Simulation summary

Within r²SCAN+rVV10, P42/mnm IrO2(110) grown on Fm-3m Cu(111), fit 3 is found to have a work of separation W_sep of 2.33 J m-2, a shortest interatomic distance across the interface of 1.87 angstrom and a contact potential Vc of 1.14 eV.

Within r²SCAN+rVV10, Fm-3m TaN(100) grown on I41/amd Sn(110) is found to have a work of separation W_sep of 1.48 J m-2, a shortest interatomic distance across the interface of 2.92 angstrom and a contact potential Vc of -1.49 eV.

Within r²SCAN+rVV10, C2/m CoGe(001) grown on Cmce BaSiN2(010) (remark: this method failed a lab check: work of separation) is found to have a work of separation W_sep of 1.23 J m-2.

Within r²SCAN+rVV10, P21/m Ir4Si5(100) grown on Fm-3m Cu(110), fit 2 is found to have a work of separation W_sep of 2.89 J m-2, a shortest interatomic distance across the interface of 2.35 angstrom and a contact potential Vc of 0.219 eV.

Fm-3m Pd(110) grown on F-43m CdTe(110) was studied in r²SCAN+rVV10 (remark: this method failed a lab check: work of separation), where its work of separation W_sep equals 2.30 J m-2.

P-62m SrP(10-10) grown on Fm-3m MgSe(100) was studied in r²SCAN+rVV10, where its work of separation W_sep equals 1.08 J m-2, its shortest interatomic distance across the interface equals 2.54 angstrom and its interfacial dipole equals -0.819 eV.

P63/mmc Mg(0001) grown on R-3 La4Ti3O12(0001) was studied in r²SCAN+rVV10 (remark: this method failed a lab check: work of separation), where its work of separation W_sep equals 0.845 J m-2.

Within r²SCAN+rVV10, Pnnm CrB4(001) grown on I4/mcm KInTe2(100) (remark: this method failed a lab check: work of separation) is found to have a work of separation W_sep of 1.27 J m-2.

Within r²SCAN+rVV10, C2/c Ba2ZnO3(001) grown on P4mm BaTiO3(100) is found to have a work of separation W_sep of 2.44 J m-2, a shortest interatomic distance across the interface of 1.82 angstrom and an interfacial dipole of -2.80 eV.

P6/mmm FeSn(10-10) grown on Fm-3m Xe(100) was studied in r²SCAN+rVV10 (remark: this method failed a lab check: work of separation), where its work of separation W_sep equals 0.168 J m-2.

Within r²SCAN+rVV10, P42/mbc PdSe(100) grown on P63mc BeO(10-10) is found to have a work of separation W_sep of 0.525 J m-2, a shortest interatomic distance across the interface of 2.23 angstrom and an interfacial dipole of 0.638 eV.

Pnma PtSi(100) grown on Pm-3m BaZrO3(100) was studied in r²SCAN+rVV10 (remark: this method failed a lab check: work of separation), where its work of separation W_sep equals 1.99 J m-2.